At the ωB97M-V//PBE0-D3(BJ) level, the gas-phase reaction GaMe2(OtBu) → GaMe2(OH) + Me2C=CH2 (remark: not checked against measurements) shows an enthalpy of activation at 298 K (one step) of 251.9 kJ mol⁻¹, a Gibbs free energy of activation at 298 K and 1 bar (one step) of 248 kJ mol⁻¹, a Gibbs free energy of activation at 500 K and 1 bar (one step) of 246 kJ mol⁻¹ and a Gibbs free energy of activation at 700 K and 1 bar (one step) of 244 kJ mol⁻¹.

According to r2SCAN+rVV10//PBE0-D3(BJ), the gas-phase reaction AlH2(dmap) → AlH(CH3N(CH2)CH2CH(CH3)O) + H2 (dmap: 1-dimethylamino-2-propoxide) (remark: the same calculation in ωB97M-V missed its lab check on main-group barriers) has an activation enthalpy at 298 K (one step) of 204.1 kJ mol⁻¹.

At the ωB97M-V//PBE0-D3(BJ) level, the gas-phase reaction NbCl5 + NH3 → NbCl4(NH2) + HCl (remark: not checked against measurements; the barrier from the reactants' complex may be much higher) shows a one-step activation enthalpy at 298 K relative to the separated reactants of 29.1 kJ mol⁻¹, a ΔG^‡ at 298 K, 1 bar for one step, referenced to isolated reactants of 72 kJ mol⁻¹, a ΔG^‡ at 500 K, 1 bar for one step, referenced to isolated reactants of 102 kJ mol⁻¹ and a ΔG^‡ at 700 K, 1 bar for one step, referenced to isolated reactants of 131 kJ mol⁻¹.

According to PBE0-D3(BJ), the gas-phase reaction SbH2(NHtBu) → SbH2(NH2) + Me2C=CH2 (remark: not checked against measurements) has an enthalpy of activation at 298 K (one step) of 259.5 kJ mol⁻¹ and a one-step activation entropy at 298 K and 1 bar of 8 J/(mol K).